First-principles data

amorphous InGaZnO₄ (a-InGaZnO₄), Ga atom (bonded to 4 O; 3.53 Å from the defect) at an O vacancy holding one H (charge -1; as H on metal; the missing O was bonded to 3 In; nearest metals In at 1.7 Å, In at 1.8 Å, In at 2.2 Å, Zn at 3.1 Å and In at 3.2 Å) / r2SCAN (remark: such values missed their lab check; a learned potential made the glass; it may ionize in a larger cell; metals trap two of the electrons, and in HSE06 such forms are almost never as stable as charge +1) / quadrupole coupling C_Q of ⁷¹Ga: 14.2 MHz / field-gradient asymmetry η: 0.07
amorphous Ga₂O₃ (a-Ga₂O₃), Ga atom (bonded to 5 O at 1.84 to 2.25 Å), pristine, quenched model 5 / r2SCAN with semicore states (remark: such values missed their lab check; a learned potential made the glass) / quadrupole coupling C_Q of ⁷¹Ga: -23.6 MHz
a-GaZnO (Ga:Zn = 1:1), Ga atom (bonded to 4 O; 3.96 Å from the defect) at an O vacancy (charge 0; the missing O was bonded to 2 Ga and 1 Zn; nearest metals Ga at 1.5 Å, Ga at 1.7 Å, Zn at 2.5 Å, Ga at 3.5 Å and Ga at 3.8 Å) / LAK on r2SCAN geometries (remark: such values missed their lab check; a learned potential made the glass) / quadrupole coupling C_Q of ⁷¹Ga: -16.8 MHz
a-InGaZnO (In:Ga:Zn = 1:3:6), Ga atom (bonded to 4 O at 1.81 to 1.91 Å), pristine, quenched model 5 / LAK on r2SCAN geometries (remark: such values missed their lab check; a learned potential made the glass; the sign means little, as η is near 1) / quadrupole coupling C_Q of ⁷¹Ga: 17.7 MHz
amorphous In-Ga oxide (In:Ga = 1:5), Ga atom (bonded to 4 O; to 5 O without the defect; 2.08 Å from the defect) at an O vacancy with one H 3.2 Å away (charge -1; as H on metal; the missing O was bonded to 3 Ga; the metals nearest to the vacant site are Ga at 1.6 Å, In at 1.8 Å, Ga at 2.1 Å, Ga at 3.1 Å and Ga at 3.4 Å) / r2SCAN (remark: such values missed their lab check; a learned potential made the glass; metals trap two of the electrons, and in HSE06 such forms are almost never as stable as charge +1) / quadrupole coupling C_Q of ⁷¹Ga: -13.8 MHz / field-gradient asymmetry η: 0.67
amorphous Ga-Zn oxide (Ga:Zn = 5:1), Ga atom (bonded to 4 O; 3.77 Å from the defect) at an O vacancy with one H 3.9 Å away (charge -1; as H on metal; the missing O was bonded to 2 Ga and 2 Zn; the metals nearest to the vacant site are Ga at 1.4 Å, Ga at 1.7 Å, Ga at 2.1 Å, Ga at 3.0 Å and Ga at 3.6 Å) / LAK on r2SCAN geometries (remark: such values missed their lab check; a learned potential made the glass; metals trap two of the electrons) / quadrupole coupling C_Q of ⁷¹Ga: 14.7 MHz
a-InGaZnO (In:Ga:Zn = 1:2:1), Ga atom (bonded to 5 O at 1.86 to 2.11 Å), pristine, quenched model 7 / LAK on r2SCAN geometries (remark: such values missed their lab check; a learned potential made the glass) / quadrupole coupling C_Q of ⁷¹Ga: -21.0 MHz
a-InGaO (In:Ga = 2:1), Ga atom (bonded to 5 O at 1.90 to 2.10 Å), pristine, quenched model 4 / LAK on r2SCAN geometries (remark: such values missed their lab check; a learned potential made the glass) / quadrupole coupling C_Q of ⁷¹Ga: 26.2 MHz
amorphous In-Ga oxide (In:Ga = 1:1), Ga atom (bonded to 6 O; to 5 O without the defect; 3.95 Å from the defect) at interstitial H (charge -1; as H on metal; nearest metals In at 1.8 Å, In at 2.2 Å, In at 2.5 Å, Ga at 3.0 Å and Ga at 3.2 Å) / LAK on r2SCAN geometries (remark: such values missed their lab check; a learned potential made the glass; usually not the lowest form at this charge) / quadrupole coupling C_Q of ⁷¹Ga: -24.1 MHz
a-InGaO (In:Ga = 3:1), Ga atom (bonded to 6 O; 3.39 Å from the defect) at an O vacancy (charge +2; the missing O was bonded to 4 In; nearest metals In at 2.5 Å, In at 2.6 Å, In at 2.7 Å, In at 2.8 Å and Ga at 2.9 Å) / HSE06 on r2SCAN geometries (remark: such values missed their lab check; a learned potential made the glass) / quadrupole coupling C_Q of ⁷¹Ga: 12.6 MHz
a-InGaZnO (In:Ga:Zn = 1:3:2), Ga atom (bonded to 5 O at 1.89 to 2.08 Å), pristine, quenched model 8 / LAK on r2SCAN geometries (remark: such values missed their lab check; a learned potential made the glass) / quadrupole coupling C_Q of ⁷¹Ga: 11.1 MHz
a-InGaO (In:Ga = 1:2), Ga atom (bonded to 5 O; 3.63 Å from the defect) at an O vacancy holding one H (charge -1; as H on metal; the missing O was bonded to 3 Ga; nearest metals Ga at 2.0 Å, Ga at 2.0 Å, Ga at 2.6 Å, In at 3.2 Å and Ga at 3.3 Å) / HSE06 on r2SCAN geometries (remark: such values missed their lab check; a learned potential made the glass; metals trap two of the electrons, and in HSE06 such forms are almost never as stable as charge +1) / quadrupole coupling C_Q of ⁷¹Ga: -20.1 MHz
a-GaZnO (Ga:Zn = 2:1), Ga atom (bonded to 4 O at 1.81 to 1.87 Å) (the highest in coupling of 3 such), pristine, quenched model 5 / r2SCAN with semicore states (remark: such values missed their lab check; a learned potential made the glass) / quadrupole coupling C_Q of ⁷¹Ga: 17.8 MHz
a-GaZnO (Ga:Zn = 1:2), Ga atom (bonded to 4 O; 3.99 Å from the defect) at interstitial H (charge +1; as a hydroxyl; nearest metals Zn at 2.2 Å, Ga at 2.5 Å, Zn at 2.5 Å, Zn at 2.9 Å and Ga at 3.0 Å) / r2SCAN (remark: such values missed their lab check; a learned potential made the glass) / quadrupole coupling C_Q of ⁷¹Ga: -12.9 MHz / field-gradient asymmetry η: 0.78
a-InGaZnO (In:Ga:Zn = 4:1:1), Ga atom (bonded to 4 O at 1.80 to 1.88 Å), pristine, quenched model 5 / r2SCAN with semicore states (remark: such values missed their lab check; a learned potential made the glass) / quadrupole coupling C_Q of ⁷¹Ga: -19.1 MHz
a-GaZnO (Ga:Zn = 1:5), Ga atom (bonded to 4 O; 3.10 Å from the defect) at interstitial H (charge +1; as a hydroxyl; nearest metals Zn at 2.4 Å, Zn at 2.6 Å, Zn at 3.1 Å, Ga at 3.1 Å and Zn at 3.1 Å) / LAK on r2SCAN geometries (remark: such values missed their lab check; a learned potential made the glass) / quadrupole coupling C_Q of ⁷¹Ga: 16.7 MHz